OH-terminated amorphous WO3 (4.1 groups/nm², a model for natively oxidized W) compared to OH-terminated amorphous SiO2 (4.1 groups/nm²), initial uptake of MoCl5 after the inhibitor (dimethylamino)trimethylsilane (100 Pa; a full layer wherever it stays), p_precursor = 10 Pa
functional: transition-state theory on optB88-vdW//r²SCAN+rVV10 (no better than guessing on published processes)
remark: r2SCAN+rVV10 missed its lab check on sticking probabilities; first steps on ideal surfaces, not a film's selectivity; one patch of a glass that a learned potential made; the limits are for a further step that takes 1 s or no time; the slab has a lower form; this approach missed its lab check on selectivity; uptake on oxidised W may be too high
lower limit of the base-10 logarithm of the rate of uptake on oxidised W relative to that on SiO2 at 250 °C: -0.7
upper bound of the log10 uptake-rate ratio of oxidised W to SiO2 at 250 °C: 2.3